Calculated properties

Crystal & Symmetry & System & Method & Remark & Formation energy [eV per atom] \\
\hline
LaBrI2 & Cmcm & - & MACE-MPA-0+D3(BJ) (machine-learned potential) & - & -2.07 \\
Ta3CSe3 & R-3 & - & LDA & doubtful: it includes the strain energy of another functional's geometry & -0.74 \\
HfTi4N5 & I4/mmm & - & TM & doubtful: it includes the strain energy of another functional's geometry & -1.83 \\
Zn$_2$Mo$_3$O$_8$ & P6$_3$mc & - & PBEsol & doubtful: this method may have relaxed the cell to another structure than the given one & -1.83 \\
Ta$_5$MoC$_5$ & P1 & - & r2SCAN+rVV10 & - & -0.65 \\
In$_3$Al$_3$S$_2$Te$_4$ & Cm & - & LDA & doubtful: it includes the strain energy of another functional's geometry & -0.41 \\
In3Al2As3Sb2 & Imm2 & - & r2SCAN+D3(BJ)-ATM & - & -0.33 \\
GeSb$_2$Te$_4$ & Pbam & isolated sheet, 1L & MACE-MPA-0 (machine-learned potential) & doubtful: it includes the strain energy of another functional's geometry & -0.04 \\
SrMg$_2$Ag$_4$ & I4/mmm & - & PET-OMAD-S (machine-learned potential) & - & -0.23 \\
Pt$_8$In & I4/mmm & - & SevenNet-0 (machine-learned potential) & - & -0.13 \\
Ga2Al6N7P & P3m1 & - & LDA & doubtful: it includes the strain energy of another functional's geometry & -1.30 \\
La2Y3ScTe6 & C2/m & - & PBEsol & - & -1.40 \\